First-principles data

Task: estimate the MACE-MPA-0 (machine-learned potential) result for a (010) slab of monoclinic BaCuCrTe3 (#11) (8.4 Å film).
Answer: surface formation energy 0.37 J m-2

Task: estimate the r²SCAN result for a neutral Zn vacancy (next to 1 Au, 1 Sr and 12 Zn) in SrAuZn11 (P-1) (26-atom cell, from the pure elements) (remark: doubtful).
Answer: formation energy 0.79 eV

Task: estimate the r2SCAN+rVV10 result for a 2D sheet of orthorhombic SnTe (#62) (1 layer).
Answer: VBM depth below vacuum 4.22 eV

Task: estimate the r²SCAN result for a (11-20) slab of hexagonal GdGa2 (#191) (8.4 Å film).
Answer: density of states within about 0.2 eV of the Fermi energy 0.696 states/eV per atom, spin polarization around the Fermi energy -10.69 % and maximum site-projected spin moment 6.927 μB

Q: What does r²SCAN give for a (11-20) thin film of LaAuCu2 (about 9 Å thick (on the ordered crystal's own axes), with Ag for the outermost Au)?
A: The density of states within about 0.2 eV of the Fermi energy is 0.574 states/eV per atom.

Q: What does LDA give for the (11-20) surface of In3AlAs4 (P3m1) (4.2 Å film)?
A: The VBM depth below vacuum is 5.53 eV.

Task: estimate the HSE06 result for the (10-10) surface of Sc3NiGa3Ge2 (P-62m) (5.7 Å film) (remark: doubtful: it includes the strain energy of another functional's geometry).
Answer: surface formation energy 1.14 J m-2

Q: What does PET-OMat-S (machine-learned potential) give for orthorhombic LiAgCu4Ga2S8 (#38)?
A: The arithmetic mean of the Voigt and Reuss shear moduli is 15.35 GPa, the modulus of elasticity (Hill average) is 42.74 GPa, the highest Γ-point phonon frequency of the simulation cell is 372.0 cm⁻¹, the E_mix (ref. AgCu2GaS4 and LiCu2GaS4, both I-42m) is -2.080 meV atom⁻¹, the ν_VRH is 0.392 and the longitudinal wave speed cL in a polycrystal is 4.584 km s⁻¹.

Q: What does PBEsol+DMFT give for tetragonal Ti8CO4 (#115)?
A: The largest long-lived d-shell local moment in the paramagnetic state is 0.183 μB and the max. instantaneous d moment is 1.615 μB.

Task: estimate the r2SCAN+rVV10 result for hexagonal SnCo3Ge2 (#191).
Answer: calculated energy band gap 0.00 eV

Q: What does PBEsol+D3(BJ) give for a (010) slab of monoclinic MgCd4Se2Te3 (#8) (8.9 Å film)?
A: The VBM depth below vacuum is 5.49 eV.

Task: estimate the PET-OMat-S (machine-learned potential) result for TaNb2MoW12 (Fmmm).
Answer: V/N 16.5 Å3/atom